First-principles data

r²SCAN run on AlCu₄ in P2₁3 finished: one-dimensional rms displacement of Cu atoms at 0 K = 0.044 Å, one-dimensional rms displacement of Al atoms at 0 K = 0.049 Å
r²SCAN+rVV10 run on gamma-Cl₂Zn, calculated at 300 K finished: median group velocity of heat-carrying phonons along the direction of lowest thermal conductivity = 1.2 km s⁻¹, median relaxation time τ of the heat carriers in the most thermally resistive direction = 14 ps
r²SCAN+rVV10 run on TlCu(SO4)(OH) in P21/m finished: mean phonon frequency ⟨ω⟩ for Tl atoms = 45 1/cm, mean phonon frequency ⟨ω⟩ for Cu atoms = 198 1/cm, mean phonon frequency ⟨ω⟩ for H atoms = 1676 1/cm, mean phonon frequency ⟨ω⟩ for S atoms = 657 1/cm, mean phonon frequency ⟨ω⟩ for O atoms = 484 1/cm
r²SCAN+rVV10 run on C₁₃H₁₄Cl₂CoN₂ in Imm2 finished: net magnetization = 0.0 Bohr magnetons per atom
PBEsol run on Nb5Pd4As4 in I4/m finished: phonon cutoff energy = 37 meV
r²SCAN with spin–orbit coupling run on KLa₂NbO₆ in C2/m, electron carriers finished: maximum PF/τ at 300 K = 7.4 ×10¹⁰ W/(m K² s), maximum PF/τ at 600 K = 12 ×10¹⁰ W/(m K² s), maximum PF/τ at 900 K = 14 ×10¹⁰ W/(m K² s)
r²SCAN run on CrKS₄Sn in Pm, calculated at 600 K finished: κL along a = 2.0 W/m-K, lattice thermal conductivity along the b axis = 2.5 W/m-K, phonon thermal conductivity parallel to c = 0.61 W/m-K
r²SCAN run on MgO₅Zr₂ in Cmcm finished: constant-volume specific heat (Cv, 298 K) = 0.529 kJ/(kg K)
r²SCAN run on As₄HfPd₄TiZr in Pm, calculated at 300 K finished: phonon frequency at 50% of cumulative κ_lat (grain size 100 nm) = 49 1/cm, phonon frequency at 90% of cumulative κ_lat (grain size 100 nm) = 92 1/cm
r²SCAN run on BaLiO₄P in P31c finished: Frohlich constant for electrons = 3.60, stabilisation energy of the electron polaron = 171 meV, electron polaron mass = 1.3 m_0, hole Fröhlich coupling constant = 7.58, mean energy of the longitudinal polar phonons = 45 meV
r²SCAN run on Ba₃InO₆Rh in R3̄c, calculated at 300 K finished: phonon frequency at 50% of cumulative κ_lat (grain size 100 nm) = 78 1/cm, phonon frequency at 90% of cumulative κ_lat (grain size 100 nm) = 197 1/cm
r²SCAN run on 4H-AlN, calculated at 600 K finished: κph = 95 W/m-K, isotopically pure lattice thermal conductivity = 95 W/m-K, κ_lat (grain size 100 nm) = 54 W/m-K, lattice thermal diffusivity (D_lat) = 28 mm²/s, ρc_v = 3.43 MJ/(m³ K), heat-capacity-weighted anharmonic linewidth-to-frequency ratio in percent = 0.49